Compound	Symmetry	Theory	Remark	Ionisation energy (DD-RSH-CAM) [eV]	Electron affinity χ calculated with DD-RSH-CAM [eV]
CsSeO₂F(010) slab	Pnma	DD-RSH-CAM, as a correction to r²SCAN	about 0.7 eV less on a face of like energy	8.65	2.32